compound	space group	system	theory	remark	result
ordered Cd0.5Zn0.5O	Cm	neutral point defect Va_Cd (site 2 of 4), simulation box of 32 atoms	BEEF-vdW	doubtful: the moment doesn't fit the electron count, so bands are partly filled on this k-mesh	net spin moment of the cell 1.874 μB; largest spin moment on one atom 0.350 μB
AgTi2	I4/mmm	(100) surface plane, t_film = 4.4 Å	PBEsol	-	calculated band gap 0.00 eV
La6PtSe5	C2/m	(010) surface, 19.1 Å film	r2SCAN	-	surface energy 0.86 J/m2
GeTe2	I-42d	-	PBEsol	-	volume 31.4 Å³/atom